DFT results

La on Hf's site near the interface of monoclinic HfO2(001) on amorphous SiO2 (0.9 Å into the monoclinic HfO2 from interface 2, at a site bonded to 7 O) was studied in TASK (remark: one site in one model; a metastable level in HSE06; the same calculation in HSE06 missed its lab check), where its (0/-1) charge transition level above the VBM of monoclinic HfO2 equals 0.75 eV.